Computed values

Within r2SCAN on r2SCAN+rVV10 geometries, a surface Cu atom (bonded to 9 Cu, and to Cl of the adsorbate; level with the adsorbate-free surface's top heavy atom; one of 6 alike) beside intact adsorbed MoOCl4 on uncovered (111) face of copper (coverage 1.14 per nm²) (remark: at best metastable, as a reacted form is lower) is found to have a ground-state QTAIM charge of Cu of 0.12 e, a Bader atomic charge q(Cu) in the core-hole final state, hole charge counted of 0.61 e and a spread of the Cu 2p3/2 initial-state shifts across like atoms (highest minus lowest) of 0.18 eV.